{"formula": "amorphous InGaZnO4", "case": "Ga atom (bonded to 4 O at 1.83 to 1.85 Å), defect-free, quenched sample 2", "xc": "r2SCAN with semicore states", "remark": "such values missed their lab check; a learned potential made the glass", "quadrupole coupling C_Q of ⁷¹Ga [MHz]": -13.0}
{"formula": "amorphous Ga2O3", "case": "Ga atom (bonded to 5 O; 3.43 Å from the defect) at interstitial H (charge +1; as a hydroxyl; nearest metals Ga at 2.4 Å, Ga at 2.6 Å, Ga at 2.6 Å, Ga at 3.1 Å and Ga at 3.4 Å)", "xc": "HSE06 on r2SCAN geometries", "remark": "such values missed their lab check; a learned potential made the glass; includes a lasting rearrangement of the glass", "quadrupole coupling C_Q of ⁷¹Ga [MHz]": -14.0}
{"formula": "amorphous In-Ga-Zn oxide (In:Ga:Zn = 5:1:3)", "case": "Ga atom (bonded to 4 O at 1.82 to 1.91 Å), defect-free, quenched sample 4", "xc": "r2SCAN", "remark": "such values missed their lab check; a learned potential made the glass", "quadrupole coupling C_Q of ⁷¹Ga [MHz]": 14.3, "field-gradient asymmetry η": 0.51}